{"compound": "TaLiN2", "space_group": "No. 122", "method": "DD-r²SCANH", "calculated E_gap [eV]": 3.33}